{"formula": "chd adsorbed on Ir(111) precovered with 1.9 (EtCp) per nm²", "case": "1.61 nm² cell, chd: 1,3-cyclohexadiene", "xc": "rev-vdW-DF2", "shortest C-Ir distance (adsorbate C, surface Ir) [angstrom]": 2.13, "d_max(C-C) within the adsorbate [angstrom]": 1.53}